First-principles data

the water-solvated [Sb(H3SiO4)(OH)2(H2O)] complex (seesaw, singlet, ligand bound by 1 O, protonated at O ×3; ligand, in any protonation state: silicate) was studied in ωB97M-V/SMD//B3LYP-D4 with no outer waters, where its IAO net charge q(Sb) equals 1.64 e, its IAO charge on the H3SiO4 ligand equals -0.73 e, its net charge on the water ligand from IAO population analysis equals 0.09 e, its ⟨q_IAO⟩ of the OH ligands equals -0.51 e and its IAO charge on the most positive H equals 0.425 e.
the water-solvated [Sb(C3H2O4)(OH)(H2O)] complex (seesaw, singlet, ligand bound by 2 carboxyl O; ligand, in any protonation state: malonate) was studied in ωB97M-V/SMD//B3LYP-D4 with no outer waters, where its IAO net charge q(Sb) equals 1.69 e, its intrinsic atomic orbital charge on the malonate ligand equals -1.32 e, its net charge on the water ligand from IAO population analysis equals 0.14 e, its intrinsic atomic orbital (IAO) charge of the hydroxo ligand equals -0.51 e and its IAO charge on the most positive H equals 0.433 e.
Within ωB97M-V/SMD//B3LYP-D4 with no outer waters, the water-solvated [Sb(SO4)(OH)(H2O)2] complex (seesaw, singlet, ligand bound by 1 sulfuryl O; ligand, in any protonation state: sulfate) is found to have an IAO net charge q(Sb) of 1.72 e, an IAO charge on the SO4 ligand of -1.49 e, a mean net charge per inner-sphere water molecule in the intrinsic atomic orbital basis of 0.15 e, an intrinsic atomic orbital (IAO) charge of the hydroxo ligand of -0.53 e and an IAO charge on the most positive H of 0.444 e.
the aqueous [Sb(H2SiO4)(OH)2(H2O)]⁻ ion (seesaw, singlet, ligand bound by 1 O, protonated at O ×2; ligand, in any protonation state: silicate) was studied in ωB97M-V/SMD//B3LYP-D4 with no outer waters, where its IAO net charge q(Sb) equals 1.61 e, its IAO charge on the H2SiO4 ligand equals -1.42 e, its ⟨q_IAO⟩ of the OH ligands equals -0.57 e, its net charge on the water ligand from IAO population analysis equals -0.05 e and its IAO charge on the most positive H equals 0.409 e.
Within ωB97M-V/SMD//B3LYP-D4 with no outer waters, the water-solvated [Sb(C2O4)(OH)(H2O)] complex (distorted seesaw, singlet, ligand bound by 2 carboxyl O; ligand, in any protonation state: oxalate) is found to have an IAO net charge q(Sb) of 1.71 e, an intrinsic atomic orbital charge on the oxalate ligand of -1.37 e, an intrinsic atomic orbital (IAO) charge of the hydroxo ligand of -0.50 e, a net charge on the water ligand from IAO population analysis of 0.15 e and an IAO charge on the most positive H of 0.437 e.
Within ωB97M-V/SMD//B3LYP-D4 with no outer waters, [SbCl5]²⁻(aq) (square pyramidal, singlet) is found to have an IAO net charge q(Sb) of 1.20 e and a ⟨q_IAO⟩ of the Cl ligands of -0.64 e.